DFT results

According to HISS+SOC, LaSi in Cmcm has a density of states within about 0.4 eV of the Fermi energy of 0.547 states/eV per atom.